Computed values

free-standing (111) slab of polar orthorhombic (Pca21) HfO₂ with 5 cation layers, polar axis c, with 1 × (O²⁻ added on the positive face and O²⁻ taken off on the negative face) per 45 Å² cell by r²SCAN+rVV10 (remark: not checked against measurements) => average bond length of 2-fold coordinated O at the negative polar surface 1.99 Å, average partial charge (Bader) of O with cation coordination number 2 at the negative polar surface -1.30 e, average bond length of 3-fold coordinated O at the negative polar surface 2.18 Å, average partial charge (Bader) of O with cation coordination number 3 at the negative polar surface -1.35 e, average bond length of 4-fold coordinated O at the negative polar surface 2.19 Å, average partial charge (Bader) of O with cation coordination number 4 at the negative polar surface -1.35 e
freestanding (100)-oriented monoclinic ZrO₂ (P21/c) thin film with a thickness of 6 cation layers, in-plane cell optimized, areas taken as A0 (as cut), no surface passivation by r²SCAN+rVV10 (remark: not checked against measurements) => average metal–oxygen bond distance for surface O bonded to 2 cations 1.98 Å, average net atomic charge (Bader) of surface oxygen with 2 cation neighbors -1.21 e, average metal–oxygen bond distance for surface O bonded to 4 cations 2.25 Å, average net atomic charge (Bader) of surface oxygen with 4 cation neighbors -1.39 e
a free-standing (001) film of 4 cation layers cut from polar orthorhombic (Pca21) Hf0.5Zr0.5O2, polar axis c, Hf and Zr in alternate planes, with 1 × (OH⁻ added on the positive face and H⁺ added on the negative face) per 26 Å² cell by r²SCAN+rVV10 (remark: not checked against measurements) => average bond length of 2-fold coordinated O at the negative polar surface 2.01 Å, average partial charge (Bader) of O with cation coordination number 2 at the negative polar surface -1.24 e, average bond length of 3-fold coordinated O at the negative polar surface 2.16 Å, average partial charge (Bader) of O with cation coordination number 3 at the negative polar surface -1.35 e, ⟨d(M–OH)⟩ for μ_2-OH on the P− face 2.19 Å, mean atoms-in-molecules (AIM) charge of OH shared by 2 cations on the negatively poled face -0.68 e
Pbcn TiO₂ (001) slab model (α-PbO₂ prototype, 4 cation layers, no substrate), indexed with a = 4.5 Å, b = 5.5 Å, c = 4.9 Å, no adsorbates by r²SCAN+rVV10 (remark: not checked against measurements) => average metal–oxygen bond distance for surface O bonded to 2 cations 1.83 Å, average net atomic charge (Bader) of surface oxygen with 2 cation neighbors -1.09 e, average metal–oxygen bond distance for surface O bonded to 3 cations 2.01 Å, average net atomic charge (Bader) of surface oxygen with 3 cation neighbors -1.21 e